DFT results

| Crystal | Symmetry | Case | Functional | Remark | Result |
|---|---|---|---|---|---|
| hydroxylated rutile SnO2(110), with 4.7 terminal OH and 4.7 bridging OH per nm² | - | reaction SiMe3(NMe2) → SiC5H15N(H)* (in which the surface's O-H bond parts, with what it took from the surface in brackets; SiMe3(NMe2) = (dimethylamino)trimethylsilane), lateral cell area 1.29 nm², under 10 Pa of gas | transition-state theory on HSE06-D3(BJ)//r2SCAN+rVV10 | r2SCAN+rVV10 missed its lab check on sticking probabilities; a lower, reacted state exists; no saddle was found; sensitive to the slab's thickness; the product can fall back, so it assumes a further step that takes 1 s; with estimated vibrations | base-10 logarithm of the per-site net rate in s⁻¹ at 150 °C, assuming no competing reactions -4.7; base-10 logarithm of the per-site net rate in s⁻¹ at 250 °C, assuming no competing reactions -6.7; base-10 logarithm of the per-site net rate in s⁻¹ at 350 °C, assuming no competing reactions -8.1; base-10 logarithm of the per-site net rate in s⁻¹ at 450 °C, assuming no competing reactions -9.1 |
| cubic elemental ruthenium | Fm-3m, No. 225 | glide on (110) with slip vector 1/2[1-10] | RPBE on r2SCAN geometries | not checked against measurements | γus (normal relaxation only) 1325 mJ/m² |
| aqueous cleavage of the Si-O bond of Si(OH)3-OSiH3 (a cluster model of SiO2) by water (helped by NH4⁺) | - | microsolvated by 3 extra waters, 1 mol/L etchant, associative route | ωB97M-V/SMD//B3LYP-D4 | this method missed its lab check; in ωB97M-V/SMD it lies below a neighboring minimum, so is no barrier from that side | G_rel of the Si–O bond-forming, H-transfer transition state TS1 (25 °C, zero at separated reactants) 80.7 kJ mol⁻¹; Gibbs free energy of the second transition state (H transfer) relative to the separated reactants at 25 °C 85.8 kJ mol⁻¹; ΔG(separated reactants → Si-O cleavage TS3) at 25 °C 79.9 kJ mol⁻¹ |
| bond-breaking step MoCl₄* → MoCl₃* + chlorine adatom on molybdenum (110) with a preadsorbed NH density of 10.7 nm⁻² | - | surface cell area 1.12 nm² | RPBE//rev-vdW-DF2 | - | apparent activation energy relative to the gas-phase reactant -0.75 eV; transition-state energy relative to that on the clean surface, both referenced to the gas phase 2.68 eV |
| glassy In₂O₃ | - | In atom (neighbours O at 2.07, 2.07, 2.15, 2.15 and 2.29 Å; nearest metal In at 3.24 Å; 2.43 Å from the defect) at an O vacancy (charge +2; the missing O was bonded to 3 In; nearest metals In at 2.4 Å, In at 2.6 Å, In at 2.8 Å, In at 3.8 Å and In at 3.9 Å) | HSE06 on r2SCAN geometries | such values missed their lab check, which had only other elements; a learned potential made the glass | quadrupole coupling constant C_Q of ¹¹⁵In -301 MHz; asymmetry parameter of the nuclear quadrupole interaction 0.75 |
| t-phase HfO₂ (P42/nmc) with 6.25% Al (cation-site basis) and 1.56% compensating O vacancies (O-site basis) | - | epitaxial constraint: polar phase (111), biaxial strain +1%, orientation of lowest energy for this phase, 1 SQS, Hf₃₀Al₂O₆₃ | HSE06 on r2SCAN+rVV10 geometries | not checked against measurements; the tetragonal cell is distorted, and is tetragonal only on average | calculated E_gap (counting any defect levels) 5.95 eV |
| a-InZnO (In:Zn = 2:1) | - | O atom (bonded to 3 In; 1.87 Å from the defect) at interstitial H (charge -1; as a hydroxyl; nearest metals Zn at 2.5 Å, Zn at 2.6 Å, In at 2.6 Å, In at 2.6 Å and In at 2.8 Å) | DFT (r2SCAN) | such values missed their lab check; a learned potential made the glass; it may ionize in a larger cell; metals trap two of the electrons, and in HSE06 such forms are almost never as stable as charge +1; includes a lasting rearrangement of the glass | ¹⁷O quadrupole coupling C_Q (eQV_zz/h) 3.86 MHz; asymmetry parameter of the nuclear quadrupole interaction 0.60 |
| aqueous-phase [BF(OH)₃]− | - | tetrahedrally coordinated, S = 0 state | B3LYP-D4/C-PCM with 12 explicit outer waters | - | average bond distance r(B–F) 1.459 Å; mean B–OH bond distance 1.465 Å; number of hydrogen bonds donated to outer-sphere water molecules 3; number of hydrogen bonds accepted from outer-sphere water molecules 6 |
| gas-phase dissociative ionization e⁻ + GeH3(NEtMe) → GeH3 + NEtMe⁺ (rearranged) + 2 e⁻ | - | - | B2GP-PLYP-D3(BJ)//ωB97X-D3(BJ) | not checked against measurements | thermochemical threshold at 0 K 8.20 eV |
| amorphous indium gallium zinc oxide with an atomic ratio of In:Ga:Zn = 3:1:1 | - | O vacancy holding one H (charge 0; as H on metal; the missing O was bonded to 3 In; nearest metals In at 2.0 Å, In at 2.1 Å, In at 2.1 Å, Ga at 3.5 Å and In at 3.8 Å) | HSE06 on r2SCAN geometries | not checked against measurements; a learned potential made the glass; it may ionize in a larger cell; this form is never the stable one in HSE06 | square root of the second central moment of the full EPR spectrum due to In, Ga and H hyperfine interactions 506.8 mT; square root of the second central moment of the full EPR spectrum due to In, Ga and H hyperfine interactions without the nucleus contributing most 30.5 mT; fractional spin participation ratio in a supercell of approximately 170 atoms 0.029 |
| OH-terminated amorphous Al₂O₃ (7.2 OH nm⁻²) | - | reaction O-H* + MoO2Cl2 → O-MoO2Cl* + HCl at a full inhibitor layer of CF3COOH (bound by CF3COOH + OH* → C2O2F3* + H2O; 3.6 per nm²), less one molecule per cell,, 1.11 nm² supercell | r2SCAN+rVV10 | one patch of a glass that a learned potential made; the slab has a lower form | QTAIM charge of the reacting H atom at the transition state 0.53 e; QTAIM charge of the reacting Mo atom at the transition state 2.61 e; QTAIM charge of the reacting Cl atom at the transition state -0.65 e |
| MoF₂* + H* → MoF* + HF* on Si-terminated Mo₃Si(110) | - | - | harmonic transition-state theory on rev-vdW-DF2 | this method missed its lab check on barriers; the saddle is only one stage's, and another may be higher; DFT didn't follow the whole path | base-10 logarithm of the per-site forward rate constant in s⁻¹ at 200 °C and unit coverages 0.3; base-10 logarithm of the per-site forward rate constant in s⁻¹ at 300 °C and unit coverages 2.6; base-10 logarithm of the per-site forward rate constant in s⁻¹ at 400 °C and unit coverages 4.2; log10(k_rev/s⁻¹) at 300 °C, per site at unit coverages 6.3 |
| cubic nickel | Fm-3m, No. 225 | cadmium as a solute on the (100) face, substitutional Cd on a mid-terrace top-layer Ni site of unreconstructed vicinal (9 -1 1), 11.0 Å wide terraces, one Cd every 7.3 Å along the [011] step direction | DFT (PBEsol) | - | height relative to the unrelaxed terrace 0.54 Å; minimum Cd-Ni distance 2.58 Å |
| cubic ordered InAs₀.₂₅P₀.₇₅ | P-43m, No. 215 | Nᵢ, alloy with an ordered atomic arrangement | DD-RSH-CAM | a lower state may be missing; this method missed its lab check on levels | no-phonon line energy for electron trapping by the defect in charge state +1 0.77 eV; reorganization energy for electron capture by the q = +1 defect 0.29 eV; ⟨ħω⟩ (e⁻ capture, initial q = +1) 28 meV; lower limit on the Huang–Rhys factor for electron capture by a center of charge +1 10.4; configuration-coordinate crossing-point barrier for electron capture by the +1 charge state 0.20 eV; luminescence band maximum for radiative capture of an electron by the defect with charge +1 0.48 eV |
| gas-phase electron-impact dissociative ionization RhO(OH)₂ + e⁻ → O⁺ + Rh(OH)₂ + 2e⁻ | - | - | ωB97M-V//ωB97X-D3(BJ) | not checked against measurements | thermochemical threshold at 0 K 17.27 eV |
| gas-phase reaction AlH(CH₃)₂ + CH₃OH → Al(CH₃O)(CH₃)₂ + H₂ | - | - | CCSD(T)//ωB97X-D3(BJ) | the same calculation in ωB97M-V missed its lab check on activation energies | 298 K activation enthalpy for the singlet channel measured from the separated-reactant asymptote -32.3 kJ mol⁻¹ |